crystal; space group; system; method; result
Fr₉BiSb₂; No. 71; -; HSE06; "density 6.309 g/cm³; mean distance to the nearest neighbour 4.094 Å; lattice constant a 6.730 Å; lattice constant b 9.526 Å; lattice constant c 20.20 Å; mean distance from Bi to its 8 nearest neighbours 4.175 Å"
NbPt₂; No. 71; Pb_Pt center, 1 out of 18; MS1; density of states within about 0.4 eV of the Fermi level 0.504 states/eV per atom
dolomite-type MnB₂SnO₆; -; Si_B center, 1 out of 8; r²SCAN; "calculated widest gap near the Fermi level 0.834 eV; calculated gap between filled and empty levels 0.351 eV"
ScHfAg; Pnma; (001) surface, 18.1 Å film; HSE06; density of states within about 0.2 eV of the Fermi level 0.966 states/eV per atom